Computed values

1. 1T-TiTe2 (space group P-3m1), +3% biaxial strain in the (0001) plane, other dimensions held: PBE+D3(BJ) mean density of states in a window of roughly ±0.2 eV centred on EF 0.476 states/eV per atom, average electron speed at the Fermi level 3.979 10⁵ m/s, strain energy per atom 15.11 meV per atom, ⟨σ∥⟩ (tension positive) 2.964 GPa
2. BaTi2HfO6 (space group R32), at 3 GPa: PBE mean density of states in a window of roughly ±0.2 eV centred on EF 0.391 states/eV per atom, spin polarisation near the Fermi level 41.96 %, max. atomic spin moment ms 0.579 Bohr magnetons
3. tetragonal PtPbSeTe (space group P4/mmm): PBEsol mean density of states in a window of roughly ±0.2 eV centred on EF 0.413 states/eV per atom, average electron speed at the Fermi level 9.635 10⁵ m/s
4. dhcp elemental magnesium (space group P6_3/mmc), initial space group P63/mmc: TPSS (remark: doubtful) mean density of states in a window of roughly ±0.2 eV centred on EF 0.452 states/eV per atom, average electron speed at the Fermi level 8.551 10⁵ m/s
5. tetragonal ZrCr4N5 (space group I4/mmm): LDA mean density of states in a window of roughly ±0.2 eV centred on EF 0.840 states/eV per atom, spin polarisation near the Fermi level 26.95 %, max. atomic spin moment ms 1.892 Bohr magnetons
6. hexagonal WC (space group P-6m2), +1.5% biaxial strain in the (0001) plane: PBE mean density of states in a window of roughly ±0.2 eV centred on EF 0.159 states/eV per atom, average electron speed at the Fermi level 4.955 10⁵ m/s, strain energy per atom 12.35 meV per atom, ⟨σ∥⟩ (tension positive) 12.16 GPa
7. NiAs-type molybdenum mononitride (space group P6_3/mmc): LDA mean density of states in a window of roughly ±0.2 eV centred on EF 0.457 states/eV per atom, average electron speed at the Fermi level 7.060 10⁵ m/s
8. tetragonal PtFe (space group I4_1/amd): PBE mean density of states in a window of roughly ±0.2 eV centred on EF 0.855 states/eV per atom, average electron speed at the Fermi level 3.135 10⁵ m/s, spin polarisation near the Fermi level -55.60 %, max. atomic spin moment ms 2.836 Bohr magnetons [experimental value: PtFe (CuAuI type, P4/mmm): ordered moment = 2.8 μB (for Fe, 300 K, ordered, moment parallel to c, neutron diffraction)]
9. tetragonal La2PtTiO6 (space group P4/mmm), P = 6 GPa: PBE mean density of states in a window of roughly ±0.2 eV centred on EF 0.227 states/eV per atom
10. Ta2Nb3N5 (space group C2/m): optB88-vdW mean density of states in a window of roughly ±0.2 eV centred on EF 0.364 states/eV per atom
11. gamma′-Fe4C: RPBE mean density of states in a window of roughly ±0.2 eV centred on EF 1.077 states/eV per atom, spin polarisation near the Fermi level -69.04 %, max. atomic spin moment ms 3.058 Bohr magnetons
12. fcc molybdenum: r²SCAN+rVV10 mean density of states in a window of roughly ±0.2 eV centred on EF 1.237 states/eV per atom, average electron speed at the Fermi level 5.488 10⁵ m/s
13. cubic nickel disilicide (NiSi2) (space group Fm-3m), P = 4 GPa: PBEsol mean density of states in a window of roughly ±0.2 eV centred on EF 0.294 states/eV per atom, average electron speed at the Fermi level 6.468 10⁵ m/s
14. tetragonal GeGa2Te4 (space group I-4m2): RPBE mean density of states in a window of roughly ±0.2 eV centred on EF 0.505 states/eV per atom
15. tetragonal Hf2Ge (space group I4/mcm), (001) biaxial strain, ε = +2%: PBE mean density of states in a window of roughly ±0.2 eV centred on EF 0.400 states/eV per atom, ⟨σ∥⟩ (tension positive) 4.938 GPa
16. cubic MoGe (space group P2_13): PBE mean density of states in a window of roughly ±0.2 eV centred on EF 0.718 states/eV per atom
17. tetragonal TiNbC2 (space group P4/mmm): PBEsol mean density of states in a window of roughly ±0.2 eV centred on EF 0.317 states/eV per atom, average electron speed at the Fermi level 6.282 10⁵ m/s
18. TaNbN2 (space group P4/mmm): optB88-vdW (remark: doubtful) mean density of states in a window of roughly ±0.2 eV centred on EF 0.475 states/eV per atom, average electron speed at the Fermi level 7.689 10⁵ m/s
19. cubic Mn3ZnN (space group Pm-3m): PW91 mean density of states in a window of roughly ±0.2 eV centred on EF 0.763 states/eV per atom, spin polarisation near the Fermi level -17.91 %, max. atomic spin moment ms 1.219 Bohr magnetons [experimental value: ordered moment = 0.617 μB (cubic, for Mn, 4.2 K, Mn I site)]
20. rhombohedral SiGe (space group R-3m), constrained to the SiSn lattice: PBEsol (remark: doubtful) mean density of states in a window of roughly ±0.2 eV centred on EF 0.040 states/eV per atom
21. trigonal Pd2Pt2SeSTe2 (space group P3m1), constrained to the Pd2Ni2SeSTe2 lattice: PBEsol mean density of states in a window of roughly ±0.2 eV centred on EF 0.491 states/eV per atom
22. orthorhombic Mg4SiGe3 (space group Amm2): PBE mean density of states in a window of roughly ±0.2 eV centred on EF 0.367 states/eV per atom
23. monoclinic HfZr3C4 (space group C2/m), (010) biaxial strain, ε = -3%: RPBE mean density of states in a window of roughly ±0.2 eV centred on EF 0.144 states/eV per atom, strain energy per atom 38.45 meV per atom, ⟨σ∥⟩ (tension positive) -16.38 GPa
24. HfN (space group P63/mmc), started as NiAs type: PBE mean density of states in a window of roughly ±0.2 eV centred on EF 0.366 states/eV per atom, average electron speed at the Fermi level 5.539 10⁵ m/s
25. Al2Cu (space group Fm-3m), at 20 GPa: PW91 mean density of states in a window of roughly ±0.2 eV centred on EF 0.261 states/eV per atom, average electron speed at the Fermi level 11.64 10⁵ m/s
26. trigonal V2SeTe3 (space group P3m1), constrained to the Mo2SeTe3 lattice: PBE+D3(BJ) mean density of states in a window of roughly ±0.2 eV centred on EF 0.494 states/eV per atom, spin polarisation near the Fermi level -27.83 %, max. atomic spin moment ms 0.842 Bohr magnetons
27. NbWO4 (space group Cmmm): r2SCAN mean density of states in a window of roughly ±0.2 eV centred on EF 0.499 states/eV per atom
28. cubic YAu2Cd (space group Fm-3m): WC mean density of states in a window of roughly ±0.2 eV centred on EF 0.531 states/eV per atom, average electron speed at the Fermi level 7.307 10⁵ m/s
29. cubic yttrium(III) nitride (YN) (space group Fm-3m), constrained to the LuN lattice: PBEsol mean density of states in a window of roughly ±0.2 eV centred on EF 0.033 states/eV per atom
30. IrNi3Si4 (space group Pm), -0.75% biaxial strain in the (010) plane: r2SCAN mean density of states in a window of roughly ±0.2 eV centred on EF 0.256 states/eV per atom, strain energy per atom 0.770 meV per atom, ⟨σ∥⟩ (tension positive) -1.508 GPa
31. GaAl2 (space group P-3m1), +2.4% biaxial strain in the (0001) plane, other dimensions held: PBEsol mean density of states in a window of roughly ±0.2 eV centred on EF 0.390 states/eV per atom, average electron speed at the Fermi level 13.89 10⁵ m/s, strain energy per atom 9.514 meV per atom, ⟨σ∥⟩ (tension positive) 3.255 GPa
32. LaCuPb (space group P63/mmc): WC (remark: doubtful) mean density of states in a window of roughly ±0.2 eV centred on EF 0.283 states/eV per atom